First-principles data

Formula	Symmetry	Method	Remark	Enthalpy of mixing ΔH$_{mix}$ from the Pmm2 end members CdHgZn$_{2}$Se$_{4}$ and CdHgMg$_{2}$Se$_{4}$ [meV/atom]
orthorhombic CdHgMgZnSe$_{4}$	Aem2, no. 39	r2SCAN	doubtful: it includes the strain energy of another functional's geometry	0.796
monoclinic Cd$_{2}$Hg$_{2}$Mg$_{3}$ZnSe$_{8}$	Cm, no. 8	PBEsol	doubtful: it includes the strain energy of another functional's geometry	1.400